Computed values

Q: What does GGA-PBE give for Al2NP in P3m1?
A: The elastic stiffness c44 is 51.89 GPa.

Q: What does SevenNet-0 (machine-learned potential) give for SmMn2AlAs in I4mm?
A: The elastic stiffness c44 is 36.70 GPa and the polycrystalline Poisson's ratio ν (Hill average) is 0.355.